BLYP predicts that FeCoPt₅ [R3m] (uniaxially strained by +1.5% along [0001]) has a N(E) within ~0.2 eV of EF of 0.976 states/eV per atom, a spin polarization around the Fermi energy of -25.31 % and a largest local magnetic moment (spin contribution) of 2.926 Bohr magnetons.
MS2 predicts that MgSnZnSe3 [P3m1] has a N(E) within ~0.2 eV of EF of 0.039 states/eV per atom.
r²SCAN predicts that V2Nb2Ge3 [R-3m] (remark: doubtful: the run may have ended in a false, metastable or unconverged electronic or spin state) has a N(E) within ~0.2 eV of EF of 0.648 states/eV per atom.
r²SCAN predicts that Li₇Cu [Fmmm] (lattice parameters set to Au₇Cu values) has a N(E) within ~0.2 eV of EF of 0.405 states/eV per atom.
vdW-DF-cx gives Sb2Ga2SSe5 [P-3m1] a N(E) within ~0.2 eV of EF of 0.162 states/eV per atom.
TM predicts that Hf6HgBi2 [P-62m] has a N(E) within ~0.2 eV of EF of 0.538 states/eV per atom.
r²SCAN gives Y₂PdMn₃Al₄ [P-4m2] a N(E) within ~0.2 eV of EF of 0.540 states/eV per atom, a spin polarization around the Fermi energy of -9.66 % and a largest local magnetic moment (spin contribution) of 3.940 Bohr magnetons.
HSE predicts that Hf₃TiFe₄ [P4/mmm] has a N(E) within ~0.2 eV of EF of 0.126 states/eV per atom.